Simulation summary

When interstitial H close to the interface of Al2O3 on the In-terminated (001) surface of InAs (7.1 Å into the InAs from interface 1, the upper cation-terminated (001) face of InAs against Al2O3, bonded to 1 As at charge +1, bonded to 1 In at charge -1) is calculated with HISS (remark: one site in one model; shallow levels aren't counted), the stable charge across the gap of InAs is 1 e.